First-principles data

At the r2SCAN+U level, CrVO4-type TiPO4 (at 600 kelvin) shows a median free path (heat carriers) of 17 nm, a median speed (heat carriers) of 3.9 km/s and a median lifetime (heat carriers) of 4.2 ps.
According to DFT-r2SCAN, InAlWO6 (P-31c) (at 600 kelvin) has a median free path (heat carriers) of 19 nm, a median speed (heat carriers) of 3.0 km/s and a median lifetime (heat carriers) of 5.3 ps.
At the r2SCAN+rVV10 level, ZnIn2Te4 (I-4) (at 600 K) shows a median free path (heat carriers) of 31 nm, a median speed (heat carriers) of 1.6 km/s and a median lifetime (heat carriers) of 20 ps.
According to DFT-r2SCAN, Ca3CrN3 (Cmcm) (at 300 kelvin) has a median free path (heat carriers) of 39 nm, a median speed (heat carriers) of 3.7 km/s and a median lifetime (heat carriers) of 8.5 ps.
At the DFT-r2SCAN level, Al2SnO4F2 (Pnma) (at 600 kelvin) shows a median free path (heat carriers) of 17 nm, a median speed (heat carriers) of 3.3 km/s and a median lifetime (heat carriers) of 5.4 ps.
According to r2SCAN+U, MgNi2O4 (I41/amd) (at 300 kelvin) has a median free path (heat carriers) of 78 nm, a median speed (heat carriers) of 4.0 km/s and a median lifetime (heat carriers) of 17 ps.
According to r2SCAN+rVV10, MnZrTe3 (P21/m) (at 600 kelvin) has a median free path (heat carriers) of 11 nm, a median speed (heat carriers) of 1.9 km/s and a median lifetime (heat carriers) of 5.0 ps.
According to r2SCAN+rVV10, Bi3Se4Br (C2/m) (at 600 kelvin) has a median free path (heat carriers) of 7.2 nm, a median speed (heat carriers) of 1.3 km/s and a median lifetime (heat carriers) of 5.7 ps.
According to DFT-r2SCAN, SrMg(SO4)2 (R-3) (at 600 kelvin) has a median free path (heat carriers) of 2.9 nm, a median speed (heat carriers) of 2.7 km/s and a median lifetime (heat carriers) of 1.0 ps.
At the r2SCAN+U level, Rb2MnU3O11 (R-3c) (at 300 kelvin) shows a median free path (heat carriers) of 21 nm, a median speed (heat carriers) of 2.3 km/s and a median lifetime (heat carriers) of 8.5 ps.
At the r2SCAN+U level, NiSeO4·H2O (C2/c) (at 300 K) shows a median free path (heat carriers) of 24 nm, a median speed (heat carriers) of 2.7 km/s and a median lifetime (heat carriers) of 8.4 ps.
At the DFT-r2SCAN level, rutile GeO2 (P42/mnm) (at 600 kelvin) shows a median free path (heat carriers) of 20 nm, a median speed (heat carriers) of 4.7 km/s and a median lifetime (heat carriers) of 4.0 ps.
At the r2SCAN+U level, VB4O7 (Cmcm) (at 600 kelvin) shows a median free path (heat carriers) of 35 nm, a median speed (heat carriers) of 5.4 km/s and a median lifetime (heat carriers) of 5.6 ps.
At the r2SCAN+rVV10 level, Sr2CaMgSe4 (P2/m) (at 300 kelvin) shows a median free path (heat carriers) of 21 nm, a median speed (heat carriers) of 2.2 km/s and a median lifetime (heat carriers) of 9.2 ps.
At the DFT-r2SCAN level, Hf2Ge (I4/mcm) (at 600 kelvin) shows a median free path (heat carriers) of 45 nm, a median speed (heat carriers) of 2.5 km/s and a median lifetime (heat carriers) of 17 ps.
At the DFT-r2SCAN level, Na2PbO2 (Pbcn) (at 300 kelvin) shows a median free path (heat carriers) of 16 nm, a median speed (heat carriers) of 1.6 km/s and a median lifetime (heat carriers) of 7.6 ps.